First-principles data

[hybrid DFT (HSE06)] rhombohedral HfV(BO3)2 (R-3, no. 148), temperature: 300, grain: 50: share of the heat-carrying phonons' scattering that is by four-phonon collisions at 300 K by the Boltzmann equation in HSE06 = 3.2 %, free path beyond which half of the heat is carried at 300 K by the Boltzmann equation in HSE06 = 72.5 nm, share of the lattice thermal conductivity in HSE06 at 300 K that is left in grains of 50 nm = 45 %
[r²SCAN, from the optical spectrum] tetragonal silver(II) chloride (I41/amd, no. 141): plasma energy of the free electrons = 3.44 eV
[DFT (r2SCAN)] orthorhombic MgS2 (Pnnm, no. 58): highest vibration at Γ, without the longitudinal shift = 506 cm⁻¹, share of the strongest infrared line in the strength of all = 33 %, strength of the strongest infrared line = 283 km/mol per formula unit, strength per volume of all the infrared lines = 14.93 km/mol per Å³
[r²SCANh] Pb4Sn2TaAsO13 (C2): volume = 14 Å³/atom
[DFT (r2SCAN)] YIn4O6 (I4/mmm): net moment = 0.0 μB/atom
[DFT (r2SCAN)] tetragonal CsRbMgGeTe4 (I-4, no. 82): electronic permittivity by r2SCAN = 5.62
[DFT (r2SCAN)] orthorhombic Y4C5 (Pbam, no. 55), (2 1 0) slab: surface energy = 1.3 J/m2
[DFT (r2SCAN)] cubic LiYFeH6 (F-43m, no. 216): energy of formation = -0.5 eV/atom
[r²SCAN+rVV10] Si3As4O12 (C2), (001) surface: surface energy = 0.3 J/m2
[DFT (r2SCAN)] trigonal Au2In3 (P-3m1, no. 164): density = 10.55 g/cm³, energy above competing phases = 69 meV/atom, cohesive energy = 3.04 eV/atom, states at Fermi level = 0.34 per eV per atom
[DFT (r2SCAN)] rhombohedral CoAl(BO3)2 (R-3, no. 148): bulk modulus = 233 GPa
[perturbation theory (r²SCAN)] monoclinic In4S3 (C2/m, no. 12), temperature: 900, bands: hse06, carriers: holes, doping: 19: electronic permittivity, as AMSET was given it = 6.3